Calculated properties

Crystal	Case	Theory	Remark	Bulk-based electron affinity of the surface with the higher vacuum level [eV]	Electron affinity χ of the lower-E_vac face, referenced to the bulk conduction band minimum [eV]
free-standing (010) slab of polar orthorhombic (Pca21) Hf0.5Zr0.5O2 with 5 cation layers	Ps along c, interleaved Hf and Zr atomic layers, nothing adsorbed	r²SCAN+rVV10	not checked against measurements; the k-mesh can miss a band edge	3.48	3.17